First-principles data

InGa3NP2As [Pmm2], +1.5% biaxial strain in the (001) plane by r2SCAN meta-GGA -> maximum first-shell bond length around gallium 2.424 Å, ε_⊥ (normal to the (001) plane) -1.523 %
Mg5CaP4 [P-3m1], under biaxial strain of +1.6% in the (0001) plane by DD-r2SCANH -> calculated bandgap 2.17 eV